NbMoAs₂ in C2, 3 + 3 superlattice by DFT-r2SCAN → enthalpy of formation -0.51 eV/atom
AgNiIn2 in P-6m2 by WC → enthalpy of formation 0.12 eV/atom
Ti₆SnGeN₂ in Amm2, 1 + 1 superlattice by OFR2 (remark: doubtful: it includes the strain energy of another functional's geometry) → enthalpy of formation -1.17 eV/atom
Cs₂MnCdBr₆ in P3̄m1, 1 + 1 superlattice by DFT-PBEsol → enthalpy of formation -1.37 eV/atom